DFT results

Q: What does r2SCAN meta-GGA give for the (100) surface of PdAu (space group Pmma) (4.7 Å film)?
A: The mean NN distance is 2.810 Å, the distance between the top and bottom atomic planes of the slab is 2.435 Å and the closest atom–atom distance is 2.810 Å.

Q: What does r2SCAN meta-GGA give for a NbTa2P3(10-10) slab (space group R32) (9.9 Å thick layer)?
A: The mean NN distance is 2.491 Å, the distance between the top and bottom atomic planes of the slab is 8.487 Å and the closest atom–atom distance is 2.444 Å.

Q: What does r2SCAN meta-GGA give for a Zn3Cu2AuHf3(10-10) slab (space group P-62m) (6.0 Å thick layer)?
A: The mean NN distance is 2.594 Å, the distance between the top and bottom atomic planes of the slab is 4.533 Å and the closest atom–atom distance is 2.507 Å.

Q: What does r2SCAN meta-GGA give for a Cu3Pt3Ti2(10-10) slab (space group R32) (8.1 Å thick layer)?
A: The mean NN distance is 2.520 Å, the distance between the top and bottom atomic planes of the slab is 6.621 Å and the closest atom–atom distance is 2.467 Å.